First-principles data

monoclinic FeBrCl2(20-1) in C2/c / r2SCAN+U+rVV10 / surface energy: 0.20 J/m2
NaBaTaReO6 in P63mc, (10-10) surface / DFT-r2SCAN / ionization energy: 3.34 eV
orthorhombic RuIrSe4 in Pmn21 / r2SCAN+rVV10 / energy of formation: -0.46 eV/atom
Tb6CrSbTe in P-6 / DFT-r2SCAN (remark: 4f levels left out) / calculated band gap: 0.00 eV
hexagonal TiNi2Si2Bi in P63/mmc / DFT-r2SCAN / volume: 15.9 Å³/atom
Sr4CaSi2 in C2/m / DFT-r2SCAN / volume: 35.5 Å³/atom
cubic Nb3As4 in I-43d / r2SCAN+rVV10 / energy of formation: -0.32 eV/atom
trigonal LiGa3GeBiSb in P3m1, start: HSE06 / G₀W₀@HSE06 with spin-orbit coupling / margin of the class by G0W0: 0.02 eV / inversion energy by G0W0 (negative if inverted): -0.02 eV / lasting inversion energy by G0W0: -0.02 eV
trigonal Li3GeS2(10-14) in P-3m1 / DFT-r2SCAN / surface energy: 0.53 J/m2
Tb6CrBiTe in P-6 / DFT-r2SCAN / density: 8.60 g/cm³ / states at Fermi level: 0.375 per eV per atom
monoclinic BaAuInO4 in P21/m / DFT-r2SCAN / density: 7.45 g/cm³ / energy above competing phases: 32 meV/atom / cohesive energy: 4.41 eV/atom
tetragonal Mn3TiN3 in P4/mmm / DFT-r2SCAN / net moment: 0.41 μB/atom